Computed values

non-crystalline In–Ga–Zn oxide with [In]:[Ga]:[Zn] = 1:3:6, Ga atom (bonded to 4 O; 3.35 Å from the defect) at an O vacancy (charge 0; the missing O was bonded to 2 Ga and 1 Zn; nearest metals Ga at 1.5 Å, Ga at 1.6 Å, Zn at 2.4 Å, Ga at 3.3 Å and Zn at 3.5 Å)
functional: r²SCAN
remark: such values missed their lab check; a learned potential made the glass
⁷¹Ga C_Q: 11.2 MHz
asymmetry parameter η of the electric field gradient tensor: 0.58

amorphous In-Ga-O with In:Ga = 1:5, Ga atom (bonded to 4 O; 3.44 Å from the defect) at an O vacancy holding one H (charge +1; as H on metal; the missing O was bonded to 3 Ga; nearest metals Ga at 1.7 Å, Ga at 2.1 Å, Ga at 2.2 Å, Ga at 3.4 Å and Ga at 3.6 Å)
functional: r²SCAN
remark: such values missed their lab check; a learned potential made the glass; the structure isn't a minimum in HSE06
⁷¹Ga C_Q: 18.7 MHz
asymmetry parameter η of the electric field gradient tensor: 0.51

non-crystalline In–Ga–Zn oxide with [In]:[Ga]:[Zn] = 10:1:1, Ga atom (bonded to 4 O; to 5 O without the defect; 3.81 Å from the defect) at interstitial H (charge -1; as a hydroxyl; nearest metals In at 2.5 Å, In at 2.6 Å, In at 2.7 Å, In at 2.7 Å and In at 3.0 Å)
functional: LAK on r2SCAN geometries
remark: such values missed their lab check; a learned potential made the glass; it may ionize in a larger cell; metals trap two of the electrons, and in HSE06 such forms are almost never as stable as charge +1; includes a lasting rearrangement of the glass
⁷¹Ga C_Q: 26.4 MHz

amorphous In-Ga-O with In:Ga = 1:2, Ga atom (neighbours O at 1.84, 1.90 and 1.94 Å; H at 1.53 Å; nearest metal Ga at 3.02 Å; 1.53 Å from the defect) at an O vacancy holding one H (charge -1; as H on metal; the missing O was bonded to 3 Ga; nearest metals Ga at 1.6 Å, In at 2.2 Å, Ga at 2.3 Å, Ga at 2.9 Å and Ga at 3.4 Å)
functional: HSE06 on r2SCAN geometries
remark: such values missed their lab check; a learned potential made the glass; metals trap two of the electrons, and in HSE06 such forms are almost never as stable as charge +1
⁷¹Ga C_Q: 26.5 MHz
asymmetry parameter η of the electric field gradient tensor: 0.64

amorphous In-Ga-Zn oxide (In:Ga:Zn = 3:2:1), Ga atom (bonded to 5 O; 3.77 Å from the defect) at interstitial H (charge -1; as H on metal; nearest metals In at 1.8 Å, Ga at 2.5 Å, Zn at 2.7 Å, In at 3.0 Å and Ga at 3.1 Å)
functional: HSE06 on r2SCAN geometries
remark: such values missed their lab check; a learned potential made the glass; usually not the lowest form at this charge
⁷¹Ga C_Q: -19.5 MHz

a-Ga$_2$O$_3$, Ga atom (bonded to 4 O; to 5 O without the defect; 2.29 Å from the defect) at an O vacancy (charge +2; the missing O was bonded to 3 Ga; nearest metals Ga at 2.3 Å, Ga at 2.3 Å, Ga at 2.5 Å, Ga at 3.1 Å and Ga at 3.1 Å)
functional: HSE06 on r2SCAN geometries
remark: such values missed their lab check; a learned potential made the glass
⁷¹Ga C_Q: 31.2 MHz

amorphous Ga-Zn oxide (Ga:Zn = 1:1), Ga atom (bonded to 5 O at 1.81 to 2.07 Å), defect-free, quenched sample 4
functional: r²SCAN
remark: such values missed their lab check; a learned potential made the glass
⁷¹Ga C_Q: -17.2 MHz
asymmetry parameter η of the electric field gradient tensor: 0.04

non-crystalline In–Ga–Zn oxide with [In]:[Ga]:[Zn] = 1:3:2, Ga atom (with a share of the trapped electrons; neighbours O at 1.86, 1.87 and 1.92 Å; nearest metal Zn at 2.62 Å; 1.54 Å from the defect) at an O vacancy (charge 0; the missing O was bonded to 2 Ga and 1 Zn; nearest metals Ga at 1.5 Å, Ga at 1.5 Å, Zn at 2.0 Å, Ga at 2.9 Å and Zn at 3.5 Å)
functional: HSE06 on r2SCAN geometries
remark: such values missed their lab check; a learned potential made the glass; the sign means little, as η is near 1
⁷¹Ga C_Q: 12.8 MHz
asymmetry parameter η of the electric field gradient tensor: 0.85

amorphous Ga-Zn-O with Ga:Zn = 1:2, Ga atom (bonded to 4 O; 3.01 Å from the defect) at interstitial H (charge +1; as a hydroxyl; nearest metals Ga at 2.5 Å, Zn at 2.5 Å, Zn at 2.8 Å, Ga at 3.0 Å and Zn at 3.3 Å)
functional: LAK on r2SCAN geometries
remark: such values missed their lab check; a learned potential made the glass; includes a lasting rearrangement of the glass
⁷¹Ga C_Q: -8.2 MHz

amorphous InGaZnO4 of low density (5.24 g/cm³), Ga atom (bonded to 4 O; 3.36 Å from the defect) at an O vacancy with one H 2.5 Å away (charge -1; as H on metal; the missing O was bonded to 1 In and 2 Zn; the metals nearest to the vacant site are Zn at 1.2 Å, In at 1.9 Å, Zn at 2.8 Å, Ga at 3.1 Å and Ga at 3.4 Å)
functional: LAK on r2SCAN geometries
remark: such values missed their lab check; a learned potential made the glass; metals trap two of the electrons, and in HSE06 such forms are almost never as stable as charge +1
⁷¹Ga C_Q: 7.5 MHz

non-crystalline In–Ga–Zn oxide with [In]:[Ga]:[Zn] = 1:4:1, Ga atom (with a share of the trapped electrons; neighbours O at 1.88, 1.94, 1.96 and 2.03 Å; nearest metal Ga at 2.57 Å; 4.29 Å from the defect) at interstitial H (charge -1; as a hydroxyl; nearest metals Ga at 2.4 Å, In at 2.4 Å, Ga at 2.5 Å, Zn at 2.6 Å and Ga at 2.7 Å)
functional: LAK on r2SCAN geometries
remark: such values missed their lab check; a learned potential made the glass; metals trap two of the electrons, and in HSE06 such forms are almost never as stable as charge +1
⁷¹Ga C_Q: 9.0 MHz
asymmetry parameter η of the electric field gradient tensor: 0.47

amorphous Ga-Zn-O with Ga:Zn = 5:1, Ga atom (bonded to 4 O and 1 H; to 4 O without the defect; 1.75 Å from the defect) at an O vacancy holding two H (charge 0; as two H on metals; the missing O was bonded to 3 Ga; nearest metals Ga at 1.7 Å, Ga at 1.9 Å, Ga at 2.3 Å, Ga at 3.3 Å and Ga at 3.4 Å)
functional: r²SCAN
remark: such values missed their lab check; a learned potential made the glass
⁷¹Ga C_Q: -18.6 MHz
asymmetry parameter η of the electric field gradient tensor: 0.38